Simulation summary

DFT-r2SCAN gives TaNb12Rh3 (Pmmm) a width of hyperbolic range of 0.00 eV and a mean interband ε2 from 800 to 2500 nm of 73.
DFT-r2SCAN predicts that tetragonal IrMnZr₂ (P4/mmm, No. 123) has a states at Fermi level with spin-orbit coupling of 0.86 per eV per atom and a cohesive energy with spin-orbit coupling of 5.68 eV/atom.
DFT-r2SCAN predicts that tetragonal Fe₄Pd₅Pt₄ (I4/m, No. 87) has a states at Fermi level with spin-orbit coupling of 0.49 per eV per atom.
DFT-r2SCAN gives Hf4AuIn (P4/mmm) an electrons per atom (filled shells, In 5p) of 2.4 and a band centre from the Fermi level (filled shells, In 5p) of -2.86 eV.
r²SCAN+rVV10 gives triclinic C₂₄H₃₈Br₂NiO₂P₂ (P1̄, No. 2) an elastic constant (C11) of 21.5 GPa, an elastic constant (C12) of 6.9 GPa, an elastic constant (C13) of 8.4 GPa, an elastic constant (C22) of 17.7 GPa, an elastic constant (C23) of 9.7 GPa and an elastic constant (C33) of 24.6 GPa.
DFT-HSE06 gives monoclinic FSeTl₃ (P2₁/m, No. 11) a theoretical band gap of 0.46 eV.
DFT-r2SCAN predicts that Mn4Ir7Ge6 (Im-3m) has an electrons per atom (filled shells, Ge 4p) of 3.0 and a band centre from the Fermi level (filled shells, Ge 4p) of -4.20 eV.
DFT-r2SCAN predicts that tetragonal CaGa₄V₂ (I4/mmm, No. 139) has a formation energy of -0.44 eV per atom.
DFT-r2SCAN predicts that monoclinic Ag₂AlLa₈ (C2/m, No. 12) has an interband ε2 (3 eV) of 8.9 and an interband ε2 (5 eV) of 4.3.
r²SCAN+rVV10 predicts that monoclinic At₅CuY₄ (C2/m, No. 12) has a volume of 35.1 Å³ per atom.
DFT-r2SCAN predicts that tetragonal AgLa₄Y (P4/mmm, No. 123) has a width of hyperbolic range of 0.00 eV and a mean interband ε2 from 800 to 2500 nm of 39.
r²SCAN+rVV10 gives tetragonal AgBaFPo (P4/nmm, No. 129) an electrons per atom (filled shells, Ba 5p) of 6.0, a band centre from the valence band top (filled shells, Ba 5p) of -13.27 eV, an electrons per atom (filled shells, Ag 4d) of 9.9, a band centre from the valence band top (filled shells, Ag 4d) of -4.06 eV, an electrons per atom (filled shells, Po 6p) of 5.0 and a band centre from the valence band top (filled shells, Po 6p) of -2.18 eV.
r²SCAN+rVV10 gives tetragonal Ba₄LaS₅ (I4/m, No. 87) an elastic constant (C16) of 15.3 GPa.
DFT-r2SCAN gives rhombohedral Co₂Fe₇Zr₃ (R3̄m, No. 166) an electrons per atom (filled shells, Zr 4d) of 3.2, a band centre from the Fermi level (filled shells, Zr 4d) of -2.45 eV, an electrons per atom (filled shells, Fe 3d) of 6.7, a band centre from the Fermi level (filled shells, Fe 3d) of -2.68 eV, an electrons per atom (filled shells, Co 3d) of 7.8 and a band centre from the Fermi level (filled shells, Co 3d) of -2.67 eV.
r²SCAN+rVV10 predicts that monoclinic IrPt₂Se₆ (C2/m, No. 12) has an interband ε2 (0.5 eV) of 22, an interband ε2 (0.75 eV) of 17, an interband ε2 (1 eV) of 9.2, an interband ε2 (1.25 eV) of 10, an interband ε2 (1.5 eV) of 11 and an interband ε2 (2 eV) of 12.
GW (G0W0@r²SCAN) gives BaGa2O4 (Ama2) a theoretical least direct gap of 5.67 eV, a quasiparticle weight at valence top of 0.77, a quasiparticle weight at conduction bottom of 0.85, a theoretical band gap with spin-orbit coupling of 5.66 eV and a theoretical least direct gap with spin-orbit coupling of 5.66 eV.